First-principles data

* reaction CH2CCC* + O* → CHCCC* + OH* on the Ru(0001) surface: r2SCAN+rVV10//rev-vdW-DF2 (remark: the same calculation in rev-vdW-DF2 missed its lab check) activation barrier with respect to the separately adsorbed reactants 1.80 eV
* reaction CH2CH* + O* → CH2C* + OH* on the Mo(321) surface: RPBE//rev-vdW-DF2 activation barrier with respect to the separately adsorbed reactants 1.15 eV